Computed values

With r²SCAN, we obtain for a (110)-oriented surface of Zr6ON2 in Pnnm, no. 58 a surface energy σ of 2.01 J/m².